{"formula": "Nb2Ti3Cu4", "sg": "P-3m1", "xc": "r2SCAN meta-GGA", "elastic stiffness c33 [GPa]": 207.8, "elastic stiffness c44 [GPa]": 23.91, "VRH Poisson's ratio": 0.451, "longitudinal wave velocity of the polycrystalline aggregate [km s⁻¹]": 4.893, "polycrystalline transverse sound velocity [km s⁻¹]": 1.458, "Debye temperature from elastic constants [K]": 200.9}
{"formula": "MgPd3Cu2", "sg": "#164", "xc": "GGA-PBEsol", "elastic stiffness c33 [GPa]": 268.7, "elastic stiffness c44 [GPa]": 46.94, "VRH Poisson's ratio": 0.345, "longitudinal wave velocity of the polycrystalline aggregate [km s⁻¹]": 4.857, "polycrystalline transverse sound velocity [km s⁻¹]": 2.361, "Debye temperature from elastic constants [K]": 330.6}
{"formula": "Ti8Ru3Ag", "sg": "#123", "xc": "HSE06 hybrid DFT", "elastic stiffness c33 [GPa]": 214.2, "elastic stiffness c44 [GPa]": 85.14, "VRH Poisson's ratio": 0.271, "longitudinal wave velocity of the polycrystalline aggregate [km s⁻¹]": 6.204, "polycrystalline transverse sound velocity [km s⁻¹]": 3.475, "Debye temperature from elastic constants [K]": 460.6}
{"formula": "ScSiS3", "sg": "#162", "xc": "HSE06+D3", "elastic stiffness c33 [GPa]": 21.13, "elastic stiffness c44 [GPa]": 3.18, "VRH Poisson's ratio": 0.256}
{"formula": "Ga3AlPAs3", "sg": "#156", "xc": "r2SCAN meta-GGA", "elastic stiffness c33 [GPa]": 173.5, "elastic stiffness c44 [GPa]": 38.77, "VRH Poisson's ratio": 0.242, "calculated Vickers hardness (empirical relation) [GPa]": 7.236, "longitudinal wave velocity of the polycrystalline aggregate [km s⁻¹]": 5.524, "polycrystalline transverse sound velocity [km s⁻¹]": 3.225}
{"formula": "BaZnSi", "sg": "#194", "xc": "GGA-PBEsol", "elastic stiffness c33 [GPa]": 76.90, "elastic stiffness c44 [GPa]": 31.96, "VRH Poisson's ratio": 0.223, "longitudinal wave velocity of the polycrystalline aggregate [km s⁻¹]": 4.349, "polycrystalline transverse sound velocity [km s⁻¹]": 2.596, "Debye temperature from elastic constants [K]": 289.2}
{"formula": "TaNb2W4Cr", "sg": "#166", "xc": "r2SCAN meta-GGA", "elastic stiffness c33 [GPa]": 389.4, "elastic stiffness c44 [GPa]": 116.3, "VRH Poisson's ratio": 0.328, "longitudinal wave velocity of the polycrystalline aggregate [km s⁻¹]": 5.101, "polycrystalline transverse sound velocity [km s⁻¹]": 2.583, "Debye temperature from elastic constants [K]": 341.6}
{"formula": "Mg2Cd3Te5", "sg": "#119", "xc": "GGA-PBEsol", "elastic stiffness c33 [GPa]": 48.57, "elastic stiffness c44 [GPa]": 17.91, "VRH Poisson's ratio": 0.350, "longitudinal wave velocity of the polycrystalline aggregate [km s⁻¹]": 3.349, "polycrystalline transverse sound velocity [km s⁻¹]": 1.607, "Debye temperature from elastic constants [K]": 166.3}
{"formula": "Mg3Cd3S4Se2", "sg": "#156", "xc": "r2SCAN meta-GGA", "elastic stiffness c33 [GPa]": 89.59, "elastic stiffness c44 [GPa]": 15.58, "VRH Poisson's ratio": 0.359, "longitudinal wave velocity of the polycrystalline aggregate [km s⁻¹]": 4.586, "polycrystalline transverse sound velocity [km s⁻¹]": 2.152, "Debye temperature from elastic constants [K]": 246.1}
{"formula": "Ba2Au3Al4As", "sg": "#115", "xc": "r2SCAN meta-GGA", "elastic stiffness c33 [GPa]": 98.47, "elastic stiffness c44 [GPa]": 31.59, "VRH Poisson's ratio": 0.320, "longitudinal wave velocity of the polycrystalline aggregate [km s⁻¹]": 3.768, "polycrystalline transverse sound velocity [km s⁻¹]": 1.938, "Debye temperature from elastic constants [K]": 228.1}
{"formula": "NaNi2Ga", "sg": "#194", "xc": "r2SCAN meta-GGA", "elastic stiffness c33 [GPa]": 51.02, "elastic stiffness c44 [GPa]": 6.75, "VRH Poisson's ratio": 0.281}
{"formula": "Hf2TiGe2", "sg": "#127", "xc": "GGA-PBEsol", "elastic stiffness c33 [GPa]": 223.6, "elastic stiffness c44 [GPa]": 120.7, "VRH Poisson's ratio": 0.233, "longitudinal wave velocity of the polycrystalline aggregate [km s⁻¹]": 5.103, "polycrystalline transverse sound velocity [km s⁻¹]": 3.009, "Debye temperature from elastic constants [K]": 382.1}
{"formula": "Mg2Pd5P2", "sg": "#123", "xc": "GGA-PBEsol", "elastic stiffness c33 [GPa]": 218.7, "elastic stiffness c44 [GPa]": 61.34, "VRH Poisson's ratio": 0.340, "longitudinal wave velocity of the polycrystalline aggregate [km s⁻¹]": 5.251, "polycrystalline transverse sound velocity [km s⁻¹]": 2.587, "Debye temperature from elastic constants [K]": 350.2}
{"formula": "Au4Ge", "sg": "#87", "xc": "HSE06 hybrid DFT", "elastic stiffness c33 [GPa]": 137.7, "elastic stiffness c44 [GPa]": 27.25, "VRH Poisson's ratio": 0.427, "longitudinal wave velocity of the polycrystalline aggregate [km s⁻¹]": 3.083, "polycrystalline transverse sound velocity [km s⁻¹]": 1.100, "Debye temperature from elastic constants [K]": 142.9}
{"formula": "RhAg7", "sg": "#225", "xc": "r2SCAN meta-GGA", "elastic stiffness c33 [GPa]": 140.8, "elastic stiffness c44 [GPa]": 49.58, "maximum zone-centre phonon frequency ω_max of the modelled cell [cm⁻¹]": 182.0, "VRH Poisson's ratio": 0.374, "longitudinal wave velocity of the polycrystalline aggregate [km s⁻¹]": 3.898, "polycrystalline transverse sound velocity [km s⁻¹]": 1.747}
{"formula": "Ti4CdSiC2", "sg": "P-6m2", "case": "on the lattice of Ti4InSiC2", "xc": "r2SCAN meta-GGA", "elastic stiffness c33 [GPa]": 280.2, "elastic stiffness c44 [GPa]": 83.73, "VRH Poisson's ratio": 0.224, "longitudinal wave velocity of the polycrystalline aggregate [km s⁻¹]": 7.190, "polycrystalline transverse sound velocity [km s⁻¹]": 4.290, "Debye temperature from elastic constants [K]": 587.5}